r2SCAN+rVV10 predicts that W(110) in contact with MgWO4(010) (wolframite type) has an interface distance d_int of 1.65 Å.